formula & space group & functional & remark & energy of mixing from TaNb3P4 and TaNb3N4 in the Cm structure [meV/atom] \\
\hline
TaNb$_{3}$P$_{2}$N$_{2}$ & #8 & LDA & doubtful: it includes the strain energy of another functional's geometry & 254.5 \\